When GeTe in R-3m is calculated with r2SCAN+rVV10, the density of states within about 0.4 eV of the Fermi level is 0.086 states/eV per atom. We ran DFT (r2SCAN) on an O dopant on a N site (site 2 of 2) in Nb$_2$CN in P$\bar{6}$m2, no. 187 (substitution level 1/12) and found that its density of states within about 0.4 eV of the Fermi level is 0.426 states/eV per atom. When L10 VIr in P4/mmm is calculated with rVV10, the density of states within about 0.4 eV of the Fermi level is 1.060 states/eV per atom. We ran HSE12 on a neutral Ru vacancy in Zr2RuGa3 in P63/mmc (36-atom cell) and found that its density of states within about 0.4 eV of the Fermi level is 0.475 states/eV per atom. When neutral antisite Pt on the S sublattice (site 2 of 4) in NbSnPt$_2$S$_8$ in C2/m, no. 12 (24-atom simulation cell) is calculated with hybrid DFT (HSE06) (remark: doubtful: the average over energy may be far from the value at the Fermi level itself, and can even change the other way), the density of states within about 0.4 eV of the Fermi level is 0.139 states/eV per atom. We ran MS1 on a neutral W vacancy defect (next to 4 Nb and 4 W) in NbW$_3$ in Fm$\bar{3}$m, no. 225 (32-atom simulation cell) and found that its density of states within about 0.4 eV of the Fermi level is 0.536 states/eV per atom. We ran DFT (LDA) on HfZr7S4 in Cmc21 (far pair) and found that its density of states within about 0.4 eV of the Fermi level is 0.588 states/eV per atom. We ran DFT-PBEsol on a Zr dopant on a W site in ordered W$_{0.5}$Mo$_{0.5}$Ni in P4/mmm, no. 123 (substitution level 1/8) and found that its density of states within about 0.4 eV of the Fermi level is 0.922 states/eV per atom. We ran DFT (r2SCAN) on LaYOs$_4$ in F$\bar{4}$3m, no. 216 and found that its density of states within about 0.4 eV of the Fermi level is 1.028 states/eV per atom. We ran rVV10 on Sb substituting for Pt (site 2 of 2) in ZrTa2Pt2Se10 in P3m1 (1 in 6) and found that its density of states within about 0.4 eV of the Fermi level is 0.386 states/eV per atom. When a neutral Zn vacancy defect (next to 4 Hf and 4 Zn) in HfPdZn$_2$ in F$\bar{4}$3m, no. 216 (32-atom simulation cell) is calculated with DFT-PBEsol, the density of states within about 0.4 eV of the Fermi level is 0.471 states/eV per atom. We ran DFT (r2SCAN) on a Zn dopant on a Pd site (site 4 of 4) in ZrMn$_2$Pd$_9$ in P4/mmm, no. 123 (substitution level 1/18) and found that its density of states within about 0.4 eV of the Fermi level is 0.534 states/eV per atom, its spin polarisation near the Fermi level is 5.52 %, its net spin moment of the cell is 17.68 μB and its largest spin moment on one atom is 4.117 μB.